r2SCAN run on reduced-density amorphous InGaZnO₄ (ρ = 5.24 g cm⁻³), Ga atom (bonded to 4 O; 3.94 Å from the defect) at an O vacancy holding one H (charge -1; as H on metal; the missing O was bonded to 2 In and 2 Zn; nearest metals In at 1.5 Å, In at 2.1 Å, Zn at 2.5 Å, Zn at 2.6 Å and Ga at 3.9 Å) (remark: such values missed their lab check; a learned potential made the glass; metals trap two of the electrons, and in HSE06 such forms are almost never as stable as charge +1) finished: nuclear quadrupole coupling constant C_Q of ⁷¹Ga = 11.5 MHz, asymmetry parameter η of the electric field gradient tensor = 0.05